{"formula": "CdZn2SSe2", "sg": "I-4m2", "case": "neutral Se vacancy, 30-atom cell, from the pure elements", "xc": "DFT (r2SCAN)", "defect formation energy [eV]": 2.80}
{"formula": "BaPtAl₆", "sg": "P4/mmm", "case": "neutral interstitial H, pure-element reservoirs, 32-atom supercell", "xc": "DFT (r2SCAN)", "defect formation energy [eV]": 0.07}
{"formula": "Mg2STe", "sg": "R3m", "case": "neutral S vacancy, 64-atom cell, from the pure elements", "xc": "DFT (r2SCAN)", "defect formation energy [eV]": 4.82}
{"formula": "HfZr2Pt4Sb4", "sg": "I-42m", "case": "neutral Sb vacancy (4-fold site), 33-atom cell, from the pure elements", "xc": "DFT (r2SCAN)", "defect formation energy [eV]": 4.17}